Calculated properties

## gaseous SnMe3(NSi2H6)⁻, doublet, anion of: (disilylamido)trimethyltin
ωB97X-D3(BJ) results
remark: the ion is at best metastable
highest Hirshfeld spin population on one methyl ligand: 0.22
Hirshfeld spin population on the disilylamido ligand: 0.23

## gaseous ZnMe2(SMe2)⁺, doublet, cation of: (dimethyl sulfide)dimethylzinc
ωB97X-D3(BJ) results
highest Hirshfeld spin population on one methyl ligand: 0.71
Hirshfeld spin population on the dimethyl sulfide ligand: 0.02